{"formula": "rhombohedral ordered Sn0.5Ge0.5Se0.5Te0.5", "sg": "R3m, #160", "xc": "r2SCAN meta-GGA", "conduction-band effective mass [mₑ]": 0.24}
{"formula": "LuScS2Br2", "sg": "Pmm2", "xc": "HISS", "conduction-band effective mass [mₑ]": 2.01}
{"formula": "trigonal Cs1 F6 K1 Sn1", "sg": "P3m1, #156", "xc": "DFT (PBEsol)", "conduction-band effective mass [mₑ]": 0.67}
{"formula": "CaPb2Te3", "sg": "P-3m1", "xc": "r2SCAN meta-GGA", "conduction-band effective mass [mₑ]": 0.20}
{"formula": "orthorhombic Ag1 C1 N1 Te1", "sg": "Pnnm, #58", "xc": "DFT (PBEsol)", "conduction-band effective mass [mₑ]": 0.52}
{"formula": "HfSn4SSe9", "sg": "Cm", "xc": "r2SCAN+D3(BJ)", "conduction-band effective mass [mₑ]": 0.61}
{"formula": "tetragonal B1 Ge1 Na1 O4", "sg": "I-4, #82", "xc": "r2SCAN meta-GGA", "conduction-band effective mass [mₑ]": 0.51}
{"formula": "Rb2Li2Zn2TeS3", "sg": "C2", "xc": "DFT (PBEsol)", "remark": "doubtful: it relaxed to a cell whose proportions differ from the given one's by over 8%", "conduction-band effective mass [mₑ]": 0.23}